First-principles data

LDA run on beta-CuI in P-3m1, trigonal, two-dimensional (2D) nanosheet, number of layers: 1 finished: mean electron mass = 0.30 m_e
r2SCAN+rVV10 run on RbAlPH in P63mc finished: mean electron mass = 0.43 m_e
LDA run on In8S2Se5Te in Pm, monoclinic finished: mean electron mass = 0.08 m_e
rev-vdW-DF2 run on beta-InSe in P63/mmc, sheet, 1 layer finished: mean electron mass = 0.18 m_e
vdW-DF3-opt1 run on O5Sr2Zn3 in Immm, orthorhombic finished: mean electron mass = 0.28 m_e
BEEF-vdW run on ZrSe2I2 in P-1 finished: mean electron mass = 1.83 m_e
r2SCAN run on Li2MgN2Zn in R3m, rhombohedral finished: mean electron mass = 0.22 m_e
HSE06+D3(BJ) run on ClSbSe in P21/m, monoclinic finished: mean electron mass = 0.31 m_e